Simulation summary

[PBEsol] IrO2 [P42/mnm], +2% biaxial strain in the (110) plane, other dimensions held: average DOS within approximately ±0.2 eV of the Fermi level = 0.514 states/eV per atom, total energy per atom referenced to zero strain = 19.83 meV/atom, half-trace of the in-plane stress tensor (compression negative) = 14.63 GPa
[LDA] Ca2BiTaO6 [I4/m], P = 4 GPa: atomic volume = 13.2 Å³ per atom